Computed values

Within r2SCAN meta-GGA, MnAl3 (space group Pmmn) is found to have a net spin moment of 0.00 μ_B/atom.
C17H12N2O (space group P-1) was studied in HSE06 hybrid DFT, where its theoretical band-gap energy equals 2.64 eV.